Crystal	Case	Functional	Remark	Result
the gas-phase dissociative electron attachment e⁻ + Nb(O)H3 → Nb(O)H2 + H⁻	-	B2GP-PLYP-D3(BJ)//ωB97X-D3(BJ)	not checked against measurements	thermochemical threshold at 0 K 2.37 eV
h-BN-like Al₀.₇₅Sc₀.₂₅N with 2.08% B substitution on the cation sublattice, layers constrained to be planar	unstressed, disorder represented by a single Al₃₅Sc₁₂BN₄₈ quasirandom cell	r2SCAN+rVV10	not checked against measurements	energy relative to the wurtzite phase 117.4 meV per formula unit
GaN	As_{Ga} center, spin state with total moment 1 μB for defect charge +1 and 0 μB for defect charge 0	r²SCAN	one charge is never the lowest (negative U); such energies were too low in their lab check	vertical excitation energy from the defect level to the CBM, initial charge state 0 1.68 eV; classical (Franck-Condon) emission energy for radiative hole capture at charge 0 0.69 eV
a-InGaZnO (In:Ga:Zn = 2:2:1)	In atom (bonded to 6 O at 2.08 to 2.35 Å), pristine structure from quench run 2	r2SCAN with semicore states	such values missed their lab check, which had only other elements; a learned potential made the glass; the sign means little, as η is near 1	nuclear quadrupole interaction constant C_Q(¹¹⁵In) -202 MHz